{"formula": "HfB2", "sg": "P6/mmm", "case": "additional atom of copper, having taken the site of one B, which it pushed off", "xc": "DFT (r2SCAN)", "magnetic moment of Cu [μB]": 0, "relaxation volume [Å³]": 21.5, "shortest Cu-B distance [Å]": 1.98}